monoclinic HfO2, N_i defect, charge +2, spin 1/2, about C1 symmetry, nucleus: Hf with 7 O at 2.02 to 2.24 Å and 1 N at 2.59 Å, 2.59 Å from the atom with the most spin
functional: HSE06 hybrid DFT
remark: the isotropic part lacks core polarization
Hf-177 isotropic HFCC: 11.3 MHz
¹⁷⁷Hf anisotropic hyperfine parameter b (A∥ = a + 2b): 0.84 MHz